DFT results

Crystal, Space group, Case, Method, Remark, Result, measured
(0001)-oriented trigonal GeInTe3 surface, "P-31m, No. 162", -, "HSE06, as a correction to r2SCAN+rVV10", -, HSE06-calculated ionization energy (IE) 5.34 eV; hybrid-functional (HSE06) electron affinity at the most stable facet 4.67 eV, -
(110)-oriented orthorhombic Ge2LiN3 surface, "Cmc2_1, No. 36", -, "HSE06, as a correction to r2SCAN+rVV10", about 0.4 eV more on a face of like energy, HSE06-calculated ionization energy (IE) 6.50 eV; hybrid-functional (HSE06) electron affinity at the most stable facet 2.09 eV, -
(101)-oriented orthorhombic InRbTe surface, "Pnma, No. 62", -, "HSE06, as a correction to r2SCAN+rVV10", -, HSE06-calculated ionization energy (IE) 3.21 eV; hybrid-functional (HSE06) electron affinity at the most stable facet 2.08 eV, -
(01-12)-oriented rhombohedral CaHgO2 surface, "R-3m, No. 166", -, "HSE06, as a correction to r2SCAN+rVV10", -, HSE06-calculated ionization energy (IE) 6.32 eV; electron affinity (EA) from the HSE06 hybrid functional 2.50 eV, -
(0001)-oriented trigonal Cd3Cl3P surface, "P-3m1, No. 164", -, "HSE06, as a correction to r2SCAN+rVV10", -, HSE06-calculated ionization energy (IE) 7.28 eV; electron affinity (EA) from the HSE06 hybrid functional 4.36 eV, -
(0001)-oriented rhombohedral C2F6O6S2Zn surface, "R-3, No. 148", -, "HSE06, as a correction to r2SCAN+rVV10", -, HSE06-calculated ionization energy (IE) 8.93 eV; hybrid-functional (HSE06) electron affinity at the most stable facet 0.79 eV, -
PbSn4Te5, R-3m, (10-110) surface, "HSE06, as a correction to r2SCAN+rVV10", -, HSE06-calculated ionization energy (IE) 4.07 eV; electron affinity (EA) from the HSE06 hybrid functional 3.71 eV, -
(010)-oriented wolframite-type MgO4W surface, "P2/c, No. 13", "atoms: as cut, against: InP", "HSE06, as a correction to r2SCAN+U", -, HSE06-calculated ionization energy (IE) 7.13 eV; electron affinity (EA) from the HSE06 hybrid functional 2.27 eV, -
(001)-oriented α-F4PbSn surface, "P4/nmm, No. 129", -, "HSE06, as a correction to r2SCAN+rVV10", the crystal distorts in a learned potential, HSE06-calculated ionization energy (IE) 6.25 eV; hybrid-functional (HSE06) electron affinity at the most stable facet 2.02 eV, -
(10-10)-oriented γ-In2Se3 surface, -, -, "HSE06, as a correction to r2SCAN+rVV10", a learned potential puts a cut that couldn't be used 0.12 J/m² lower, HSE06-calculated ionization energy (IE) 6.32 eV; electron affinity (EA) from the HSE06 hybrid functional 4.37 eV, "In2Se3 (α): electron affinity 3.6 eV (nanostructure, 57 nm thick nanosheet)"
(010)-oriented orthorhombic CdCsLaTe3 surface, "Cmcm, No. 63", -, "HSE06, as a correction to r2SCAN+rVV10", -, HSE06-calculated ionization energy (IE) 3.50 eV; hybrid-functional (HSE06) electron affinity at the most stable facet 1.24 eV, -
(110)-oriented cubic ordered CdTe0.75Se0.25 surface, "P-43m, No. 215", -, "HSE06, as a correction to r2SCAN+rVV10", -, HSE06-calculated ionization energy (IE) 5.81 eV; hybrid-functional (HSE06) electron affinity at the most stable facet 4.28 eV, -